Calculated properties

ScKSeTe (space group R3m, no. 160) / DFT (LDA) (remark: doubtful: it includes the strain energy of another functional's geometry) / formation energy per atom: -1.4 eV/atom
ZrCo2Si2 (space group I4/mmm, no. 139), molybdenum dopant on a cobalt site, 1 in 10 / DFT-PBEsol / substitution energy: 2.1 eV
Nb5Se4 (space group I4/m, no. 87), sulfur dopant on a selenium site, 1 in 12 / DFT (LDA) / DOS within ~0.4 eV of E_F: 0.564 states/eV per atom
Sr3SSe2(010) surface (space group Immm, no. 71), 12.3 Å film / WC / theoretical minimum direct band gap: 2.395 eV
W3MoSe7Te (space group Pm), neutral W vacancy (site 3 of 3), 24-atom cell, from the pure elements / optB88-vdW (remark: doubtful: it includes the strain energy of another functional's geometry) / defect formation energy: 4.1 eV
Au4Si (space group C2221), (110) surface, 14.0 Å film / hybrid DFT (HSE06) / theoretical band gap E_g: 0.0 eV
Hf3S3Se2Te (space group P3m1), Br substituting for Te, 1 in 4 / r2SCAN+D3(BJ) / DOS within ~0.4 eV of E_F: 0.236 states/eV per atom
NbTa10(001) surface (space group C2/m, no. 12), 14.2 Å film / hybrid DFT (HSE06) / work function Φ: 3.7 eV
Ba2TiO4 (space group P21/c) / optB88-vdW / theoretical width of the largest electronic gap close to E_F: 4.303 eV / theoretical electronic gap between occupied and empty levels: 4.303 eV
Si8CGe7 (space group Pm, no. 6), gallium dopant on a silicon site (site 4 of 8), 6.25% Ga / r2SCAN+SOC / DOS within ~0.4 eV of E_F: 0.125 states/eV per atom
InSr5Ge2 (space group Fmmm, no. 69), neutral germanium antisite on the indium site, 32-atom cell / BEEF-vdW / DOS within ~0.4 eV of E_F: 0.718 states/eV per atom
Ga2In4Sb5P (space group C2, no. 5) / DFT (r2SCAN) / formation energy per atom: 0.0 eV/atom